When CsAgHgSe2 in I-4m2 is calculated with RPA@r²SCAN, the ΔH_f is -0.6 eV/atom.
We ran DFT (LDA) on RuSi in No. 71 and found that its ΔH_f is -0.6 eV/atom. When RuSi (phase not stated) is measured, the formation enthalpy is -84.098 kJ/mol.